DFT results

Q: What does PBE+D3(BJ) give for Ga2SeS (R3m)?
A: The lowest optical-branch frequency at the BZ center (negative for an imaginary mode) is 62.40 cm⁻¹.

Task: estimate the WC result for Cd2Rh (#123).
Answer: lowest optical-branch frequency at the BZ center (negative for an imaginary mode) 82.02 cm⁻¹

Q: What does GFN1-xTB (tight binding) give for a nanosheet of MoSSe (uniaxial strain εxx = +1.2%, x ∥ shortest lattice vector)?
A: The lowest optical-branch frequency at the BZ center (negative for an imaginary mode) is 172.3 cm⁻¹.

Q: What does MACE-MPA-0 (machine-learned potential) give for SnNbS4 (#65)?
A: The lowest optical-branch frequency at the BZ center (negative for an imaginary mode) is -59.37 cm⁻¹.